crystal	system	functional	remark	result
SiBr2Cl2(ads) → SiBr2Cl(ads) + Cl(ads) on Si-terminated tetragonal MoSi2(112)	-	RPBE//rev-vdW-DF2	not checked against measurements	ΔrE for separately adsorbed species -1.40 eV
amorphous SiO2 with 4.1×10¹⁴ OH/cm²	reaction Ru(tmm)(CO)3 → Ru(tmm)(CO)2* + CO (Ru(tmm)(CO)3 = tricarbonyl(trimethylenemethane)ruthenium) at a full inhibitor layer of CF3COOH (bound by CF3COOH + OH* → C2O2F3* + H2O; 3.4 per nm²), 1.45 nm² cell	ωB97M-V//r2SCAN+rVV10	not checked against measurements; one patch of a glass that a learned potential made; the slab has a lower form	reaction energy to the adsorbed products, relative to the separated reactants 1.07 eV
CH3CH(CH2)CH3 ligand loss from adsorbed Al(CH3CH(CH2)CH3)(acac) giving surface-bound Al(acac) and CH3CH(CH2)CH3 species on RhAl(110) (Al/Rh-terminated)	acac: acetylacetonate	RPBE//rev-vdW-DF2	this method puts whole depositions too far uphill	ΔrE for separately adsorbed species -0.63 eV
CHCCHCCH* → CHCCH* + CHC* on Mo(110)	-	RPBE//rev-vdW-DF2	not checked against measurements	ΔrE for separately adsorbed species -0.30 eV
Rh(CO)4* dissociation into Rh(CO)3* and CO* on O-precovered Rh(111) (4.0 O/nm²)	1.01 nm² cell	RPBE//rev-vdW-DF2	this method puts whole depositions too far uphill; a ligand is bound by another atom than usual; the layer rearranges into a higher form than its reference, and a lower one may exist; the search may have missed a lower arrangement of the layer	ΔrE for separately adsorbed species -0.35 eV
amorphous MoO3 slab with a surface OH density of 4.1 per nm², modeling the native oxide on molybdenum	reaction Hf(OtBu)4 → HfC16H36O4(H)* (in which the surface's O-H bond parts, with what it took from the surface in brackets; Hf(OtBu)4 = tetrakis(tert-butoxo)hafnium), 1.46 nm² cell	rev-vdW-DF2//r2SCAN+rVV10	not checked against measurements; one patch of a glass that a learned potential made	reaction energy before product desorption, relative to the separated reactants, with the surface annealed -1.93 eV
the reaction Ir(Cp)* → Ir(cyclo[CCHCHCHCH])* + H* on Ir(211)	-	rev-vdW-DF2	this method puts whole depositions too far uphill	ΔrE for separately adsorbed species -0.19 eV
amorphous hydrogenated silicon carbonitride (a-SiCN:H) containing 21 at.% hydrogen (Si46N32C26H28 model)	reaction Si-C + H2O → Si-OH + H-C of one molecule with one Si-C bond, mean over 3 typical bonds	r2SCAN on r2SCAN+rVV10 geometries	the same calculation in r2SCAN+rVV10 missed its lab check on reaction energies; the glass is a bond-switching model; this glass's gap and easiest reactions may be those of defects; many such bonds gave no path	energy of the product minus that of the free molecule plus the empty glass -0.61 eV
cyclo[CH(O)CH2CH2CHCHCH]* → chd* + O* on Ru(0001)	chd: 1,3-cyclohexadiene	rev-vdW-DF2	not checked against measurements	ΔrE for separately adsorbed species -0.85 eV
bare Si(100), with buckled dimers (p(2×2))	reaction MoCl5 → MoCl4* + Cl* (dissociative adsorption), 1.18 nm² cell	HSE06-D3(BJ)//r2SCAN+rVV10	not checked against measurements; its electronic state is in doubt; other bonds change too	reaction energy with the separated reactants as the zero of energy, to the product -5.29 eV
surface step Ta(CH3)3Cl2* + AlCl3* → Ta(CH3)3Cl* + AlCl4* on the aluminum-terminated (110) face of Al3Ta	-	r2SCAN+rVV10//rev-vdW-DF2	this method puts whole depositions too far uphill; an adsorbed state has a lower form, perhaps behind a barrier	ΔrE for separately adsorbed species -1.67 eV
dissociation of adsorbed AlHCl into AlCl* and H* on Al-terminated RuAl(100)	-	RPBE//rev-vdW-DF2	this method puts whole depositions too far uphill	ΔrE for separately adsorbed species 0.54 eV
the reaction C2H5* → CH3* + CH2* on N-terminated ε-TaN(10-11)	-	optB88-vdW//rev-vdW-DF2	not checked against measurements	ΔrE for separately adsorbed species -0.47 eV
C2H5* → CH3* + CH2* on Si-terminated CoSi2(111)	-	optB88-vdW//rev-vdW-DF2	not checked against measurements	ΔrE for separately adsorbed species 0.20 eV
amorphous Ta2O5 with 4.7×10¹⁴ OH/cm²	reaction [C5H7O2]* + Ru(EtCp)2 → EtCp* + [C5H7O2]Ru(EtCp)* (Ru(EtCp)2 = bis(ethylcyclopentadienyl)ruthenium) at a full inhibitor layer of acetylacetone (enol) (bound by Hacac + OH* → C5H7O2* + H2O; 3.1 per nm²), 1.27 nm² cell	rev-vdW-DF2//r2SCAN+rVV10	not checked against measurements; one patch of a glass that a learned potential made; the slab has a lower form	reaction energy to the adsorbed products, relative to the separated reactants 2.67 eV
Al(CH3)Cl* dissociation into AlCl* and CH3* on the Al/Sc-terminated Al3Sc(111) surface	-	RPBE//rev-vdW-DF2	this method puts whole depositions too far uphill	ΔrE for separately adsorbed species 0.36 eV
amorphous Al2O3 with 7.2 OH per nm²	reaction [C6H6N]* + WF6 → F* + [C6H6N]WF5 at a full inhibitor layer of aniline (bound by aniline + OH* → C6H6N* + H2O; 4.5 per nm²), 1.11 nm² cell	r2SCAN+rVV10	not checked against measurements; one patch of a glass that a learned potential made; the slab has a lower form	energy of the separated products relative to the separated reactants 0.66 eV
dissociation step Mo(HCl)NCl4(ad) → MoNCl4(ad) + HCl(ad) on β-Mo2N(001) with mixed Mo/N termination	-	optB88-vdW//rev-vdW-DF2	this method puts whole depositions too far uphill	ΔrE for separately adsorbed species -0.32 eV
the reaction TiNI* + H* → TiN* + HI* on N/Ti-terminated TiN(100)	-	RPBE//rev-vdW-DF2	this method puts whole depositions too far uphill	ΔrE for separately adsorbed species 2.28 eV
amorphous Zr2Al2O7	reaction Al-O + HF → Al-F + H-O of one molecule with one Al-O bond, at one 1.78 Å bond picked as typical, with the attacked Al bonded to 5 O, and the leaving O to 2 Al and 1 Zr at angles of 95° and 136° to the bond	r2SCAN+rVV10	this method missed its lab check on reaction energies; a learned potential made the glass; other bonds change too; the search is unsure in glasses with a metal; the molecule falls apart with no barrier; the attacked bond doesn't fully break; includes a lasting rearrangement of the glass	energy of the product minus that of the free molecule plus the empty glass -0.44 eV
dissociation of adsorbed cyclo[CH2CH2CH2CH2CH2CH] into cyclo[CH2CH2CH2CH2CHCH]* and H* on Cu(111)	-	RPBE//rev-vdW-DF2	not checked against measurements	ΔrE for separately adsorbed species -0.14 eV
amorphous HfO2 with 6.7 OH per nm²	reaction [C5H7O2]* + HfCl4 → Cl* + [C5H7O2]HfCl3* at a full inhibitor layer of acetylacetone (enol) (bound by Hacac + OH* → C5H7O2* + H2O; 3.3 per nm²), 1.19 nm² cell	ωB97M-V//r2SCAN+rVV10	not checked against measurements; in the adsorbed product the ligand only bridges to the surface; one patch of a glass that a learned potential made	reaction energy to the adsorbed products, relative to the separated reactants -1.98 eV
the reaction CH2CHCHC* → CHCHCHC* + H* on Si-terminated TiSi(210) (axes b < c < a)	-	optB88-vdW//rev-vdW-DF2	not checked against measurements	ΔrE for separately adsorbed species -0.27 eV
AlN(10-10) with each topmost Al capped by one NH2 and each topmost N by one H	etch step *Al + *NH2 + HBr(g) → *Al-Br + NH3(g) (HBr turning NH2 into NH3), 0.93 nm² cell	RPBE//r2SCAN+rVV10	not checked against measurements	energy of the separated products relative to the separated reactants -0.75 eV; overall reaction energy at the best site identified (reactants and products both separated) -0.85 eV
reaction Ru(cyclo[C(CHCH3)CHCHCHCH])(EtCp)* → Ru(EtCp)* + cyclo[C(CHCH3)CHCHCHCH]* on Ru/Si-terminated CsCl-type RuSi(110)	-	rev-vdW-DF2	this method puts whole depositions too far uphill	ΔrE for separately adsorbed species -0.86 eV
amorphous WO3 with 4.1 OH per nm² (a model of tungsten's native oxide)	reaction RuCpEt(CO)2 → Ru(C5H5)(CO)2* + Et* (RuCpEt(CO)2 = dicarbonyl(cyclopentadienyl)(ethyl)ruthenium), 1.46 nm² cell	HSE06-D3(BJ)//r2SCAN+rVV10	not checked against measurements; one patch of a glass that a learned potential made	reaction energy to the adsorbed products, relative to the separated reactants 0.01 eV
β-Si3N4(0001) surface with OH and NH densities of 6.0 and 6.0 nm⁻², respectively	reaction O-[C3H9Si]* + MoCl5 → O-MoCl4* + [C3H9Si]Cl at a full inhibitor layer of (dimethylamino)trimethylsilane (bound by SiMe3(NMe2) + H* → SiC3H9* + C2H7N; 2.0 per nm²), 1.50 nm² cell	rev-vdW-DF2//r2SCAN+rVV10	not checked against measurements; the slab has a lower form	reaction energy to the adsorbed products, relative to the separated reactants 0.02 eV
the reaction Al(N(CH3)2)(EtCp)* → Al(EtCp)* + N(CH3)2* on Al/Ir-terminated IrAl(110)	-	optB88-vdW//rev-vdW-DF2	this method puts whole depositions too far uphill	ΔrE for separately adsorbed species 0.15 eV
dissociation of adsorbed OSiO into adsorbed SiO and an adsorbed O atom on Si-terminated PtSi(011) (axes b < a < c)	-	RPBE//rev-vdW-DF2	not checked against measurements; the surface itself rearranges	ΔrE for separately adsorbed species 1.48 eV
the reaction NH2* + O* → NH* + OH* on Ni/Si-terminated NiSi(010) (axes b < a < c)	-	rev-vdW-DF2	not checked against measurements	ΔrE for separately adsorbed species 0.20 eV
amorphous hydrogenated silicon carbonitride (a-SiCN:H) containing 39 at.% hydrogen (Si36N22C28H54 model)	reaction Si-N + HCl → Si-Cl + H-N of one molecule with one Si-N bond, at one 1.77 Å bond picked for a low transition state, with the attacked Si bonded to 2 N and 2 C, and the leaving N to 1 H and 2 Si at angles of 116° and 118° to the bond	r2SCAN+rVV10	this method missed its lab check on reaction energies; the glass is a bond-switching model; the molecule falls apart with no barrier; the attacked bond doesn't fully break	energy of the product minus that of the free molecule plus the empty glass -0.90 eV
CHNC(CH3)NC* + O* → CNC(CH3)NC* + OH* on Co(0001)	-	RPBE//rev-vdW-DF2	not checked against measurements	ΔrE for separately adsorbed species -0.46 eV